{"formula": "La2InSbO7", "sg": "Imma", "case": "at 600 K", "xc": "r2SCAN meta-GGA", "cubic forces at classical thermal displacements percent of harmonic": 21, "four phonon percent of heat carrying phonons scattering": 16, "tunnelling percent of conductivity": 23}